crystal, space group, method, result
hexagonal Ba2CrMoO6, P63mc, r²SCAN, mass density 6.40 g/cm³; formation energy ΔE_cp relative to the most competing phases 29 meV atom⁻¹; cohesive energy 5.74 eV per atom
monoclinic AgAsP2S6, P21, HSE, calculated minimum direct energy gap 2.77 eV